Computed values

crystal; space group; method; remark; result
rhombohedral RhAlO₃; R3c; r2SCAN; -; net magnetic moment μ 0.0 Bohr magnetons per atom
monoclinic V₃ZnO₈; C2/m; r²SCAN+U; the magnetic order is undecided; "highest magnetic moment on any atom 0.70 Bohr magnetons; μ_0M_s 0.08 T; energy of the lowest non-ferromagnetic order relative to the ferromagnetic state 0.0 meV per magnetic atom"